Calculated properties

With HSE06 on HSE06+D3(BJ) geometries, we obtain for a Mo atom (bonded to 6 S at 2.39 Å; 3.1 Å into the monolayer MoS2 from the interface) in a stack of a-Al2O3/ML-MoS2 (remark: one small model of the interface) a ground-state Mo partial charge from intrinsic atomic orbitals of 0.41 e.

With HSE06 on HSE06+D3(BJ) geometries, we obtain for a Mo atom (bonded to 6 S at 2.39 Å; 3.1 Å into the monolayer MoS2 from the interface) in a stack of h-BN on monolayer MoS2 (remark: one small model of the interface) a ground-state Mo partial charge from intrinsic atomic orbitals of 0.41 e.